First-principles data

formula, space group, case, theory, result
KHSeO3 (110), #2, 10.0-Å-thick slab, r2SCAN meta-GGA, electron affinity (EA) 2.03 eV
YGaAl2N4, #6, -, r2SCAN meta-GGA, computed maximum gap around the Fermi energy 2.577 eV; computed gap between the highest occupied and lowest unoccupied levels 2.577 eV